Calculated properties

otherwise H-passivated Si(001)-(2×1) surface, band of the antisymmetric deformation of SiH3 bonded to Ge (2 modes per cell) at the reacting site after the step SiH3Cl(g) → SiH3* + Cl* (at the two atoms of one dimer (bare Ge and bare Ge)), computational cell 2.4 nm² in area
functional: r2SCAN+rVV10
remark: the product may have lower forms
harmonic frequency ω of the band's lowest-frequency mode: 935 cm^-1
max. harmonic freq. in the band: 941 cm^-1

(101)-oriented alpha-cristobalite SiO₂ with 4.9 surface NH₂ sites per nm², band of the Si-N stretch of NH2 bonded to Si (mixed with the motion of the slab's own bonds; 7 modes per cell), computational cell 1.6 nm² in area
functional: r2SCAN+rVV10
remark: such values missed their lab check in r2SCAN+rVV10; one of several forms of this termination
harmonic frequency ω of the band's lowest-frequency mode: 870 cm^-1
max. harmonic freq. in the band: 891 cm^-1

β-Si3N4(10-10) with 4.5 NH2 and 4.5 NH per nm², band of the wag of NH2 bonded to Si (mixed with the motion of the slab's own bonds; Si-N stretch of NH2 bonded to Si; 6 modes per cell), 1.3 nm² cell
functional: r2SCAN+rVV10
remark: such values missed their lab check in r2SCAN+rVV10; less sure, as it couples to atoms that were held
harmonic frequency ω of the band's lowest-frequency mode: 704 cm^-1
max. harmonic freq. in the band: 732 cm^-1